{"formula": "amorphous Cu50Zr50 with one Cu atom replaced by Pt", "case": "averaged over sites", "xc": "PBEsol on r²SCAN geometries", "remark": "not checked against measurements; a learned potential made the glass; some hops end in hardly any well; sites were chosen for an easy hop of the host's atom", "hopping barrier to a neighbouring vacant Cu site [eV]": 1.03}